Calculated properties

r2SCAN+rVV10 run on Bi3O4 (C2/c) finished: mass density = 9.06 g/cm^3, energy relative to competing phases = 47 meV atom⁻¹, cohesive energy = 3.95 eV per atom
r2SCAN+rVV10 run on Cu2O(NO3)F (Fdd2) finished: mass density = 4.27 g/cm^3, energy relative to competing phases = 92 meV atom⁻¹, cohesive energy = 3.83 eV per atom
r2SCAN+rVV10 run on GeAs₂Se₅ (P1) finished: mass density = 4.86 g/cm^3, energy relative to competing phases = 39 meV atom⁻¹, cohesive energy = 3.12 eV per atom
r²SCAN run on Lu2ZnO4 (Pnma) finished: mass density = 8.54 g/cm^3, energy relative to competing phases = 44 meV atom⁻¹, cohesive energy = 6.25 eV per atom
r²SCAN run on Ti2NbAl2 (Immm) finished: mass density = 4.86 g/cm^3, energy relative to competing phases = 59 meV atom⁻¹, cohesive energy = 4.94 eV per atom, DOS at E_F = 0.47 per eV per atom
r²SCAN run on SrLa₃SbSe₄ (C2/c) finished: mass density = 5.70 g/cm^3, cohesive energy = 4.97 eV per atom
r²SCAN run on Ni₂AlZr₂N₅ (R3m) finished: mass density = 5.70 g/cm^3, energy relative to competing phases = 179 meV atom⁻¹, cohesive energy = 5.81 eV per atom, DOS at E_F = 0.09 per eV per atom
r²SCAN run on Sr₂Ga₂SiO₇ (P2₁) finished: mass density = 4.47 g/cm^3, energy relative to competing phases = -28 meV atom⁻¹, cohesive energy = 5.64 eV per atom
r²SCAN run on SrMg₃In (C2/m) finished: mass density = 3.25 g/cm^3, energy relative to competing phases = 52 meV atom⁻¹, cohesive energy = 2.07 eV per atom, DOS at E_F = 0.32 per eV per atom
r2SCAN+rVV10 run on Cu₃Sb₂ (P-3) finished: mass density = 7.76 g/cm^3, energy relative to competing phases = 95 meV atom⁻¹, cohesive energy = 3.50 eV per atom, DOS at E_F = 0.31 per eV per atom
r²SCAN run on Mn₃Fe₃Ge₂B (P-62m) finished: mass density = 7.53 g/cm^3, energy relative to competing phases = 6 meV atom⁻¹, cohesive energy = 4.39 eV per atom, DOS at E_F = 0.42 per eV per atom
r²SCAN run on Sr₃MnGe₄As₂ (P-3m1) finished: mass density = 4.79 g/cm^3, energy relative to competing phases = 101 meV atom⁻¹, cohesive energy = 3.65 eV per atom, DOS at E_F = 0.27 per eV per atom